| Formula | Space group | Case | measured | Theory | Remark | Result |
|---|---|---|---|---|---|---|
| Mg₅Nb₄O₁₅ | #147 | - | - | r2SCAN | - | shear modulus 102 GPa; Young's modulus 258 GPa |
| Mg₂TeSe | #194 | - | - | r2SCAN+rVV10 | - | volume 23.1 Å³/atom |
| Ta3V3C | Fd-3m | - | - | r2SCAN | - | shear modulus 100 GPa; Young's modulus 262 GPa |
| ZnH₂ (zinc dihydride) | #122 | - | - | r2SCAN+rVV10 | - | calculated band gap 3.59 eV |
| RbCdSF | #186 | - | - | r2SCAN+rVV10 | - | volume 24.8 Å³/atom |
| FeAlN₂ | #33 | - | - | r2SCAN | - | density 4.23 g/cm³; energy above competing phases 62 meV/atom; cohesive energy 5.29 eV/atom |
| LaTa₂Ru₃ | #160 | - | - | r2SCAN | - | volume 18.8 Å³/atom |
| In2Zr5Te8 | C2/m | - | - | HSE06 | - | calculated band gap 0.00 eV |
| Ga12Sn5SiO30 | Amm2 | (101) surface | - | r2SCAN | - | surface energy 1.03 J/m2 |
| LiMg₂Ni₃Al₂ | #123 | - | - | r2SCAN | - | volume 14.3 Å³/atom |
| CaTa2O4 | Cmcm | - | - | r2SCAN | - | bulk modulus 189 GPa |
| WMoSe₄ | #51 | - | - | HSE06+D3 | - | volume 19.2 Å³/atom |
| Se₂S | #5 | - | - | r2SCAN+rVV10 | - | calculated least direct gap 1.63 eV |
| Li3NdOTeSe | P4/nmm | - | - | HSE06 | 4f levels left out | calculated least direct gap 2.82 eV |
| Ti10O19 | P-1 | - | Ti10O19 (phase not stated): formation enthalpy -3.205 eV/atom (298 K) | r2SCAN | - | formation energy -3.29 eV/atom |
| (COS)(CO₂)₇ | #146 | O-site N | - | the study of a defect (r2SCAN+rVV10, against HSE06's band edges, with one trapped carrier's self-interaction removed) | - | defect's formation energy in mid-gap, under the growth that favours it 2.20 eV |